First-principles data

Formula & Symmetry & System & Functional & Remark & Surface energy [J/m²] & measured \\
\hline
zinc germanium arsenide & R3m & (11-20) surface, slab thickness = 6.0 Å & GGA-PBE & doubtful: it includes the strain energy of another functional's geometry & 0.5 & - \\
bcc iron & - & (001) surface, slab thickness = 8.5 Å & r²SCAN & doubtful: it includes the strain energy of another functional's geometry & 2.3 & Fe (δ, Im-3m): mean surface energy 1.91 J/m² (at melting point, in argon, zero creep) \\
SnGeO4 & I41md & (110) surface, 7.0 Å film & PBE+D3 & doubtful: it includes the strain energy of another functional's geometry & 1.0 & - \\
InGaPAs & R3m & (11-20) surface, slab thickness = 6.2 Å & DFT-LDA & - & 0.8 & - \\
lithium vanadium oxyfluoride & C2/m & (100) surface, slab thickness = 8.8 Å & DFT-LDA & doubtful: it includes the strain energy of another functional's geometry & 2.2 & - \\
alpha-tungsten disilicide & - & (001) surface, slab thickness = 3.9 Å & r²SCAN+SOC & doubtful: it includes the strain energy of another functional's geometry & 2.6 & - \\
Li₃LaCSe & P3m1 & (11-20) surface, slab thickness = 10.1 Å & AM05 & doubtful: it includes the strain energy of another functional's geometry & 0.7 & - \\
Fe4CoNi2 & R-3m & (0001) surface, 17.2 Å film & PET-OMat-S (machine-learned potential) & - & 2.2 & - \\